DFT results

CaCeInCl6 (space group P-31c) by r2SCAN+U → electron DOS mass m_de 34 m0, N_c at 300 K 5e+21 per cm³, energy offset of the next same-spin conduction band 0.00 eV, E_CBM(opposite spin) − E_CBM 0.83 eV, m_dh* 22 m0, 300 K effective density of valence-band states N_V 2.5e+21 per cm³
triclinic C₁₂H₁₀Cl₃N₂Sb (space group P1̄) by r2SCAN+rVV10 → electron DOS mass m_de 4.2 m0, N_c at 300 K 2.1e+20 per cm³, CB1–CB2 separation 0.19 eV, effective hole mass 8.0 m0, m_dh* 8.6 m0, 300 K effective density of valence-band states N_V 6.3e+20 per cm³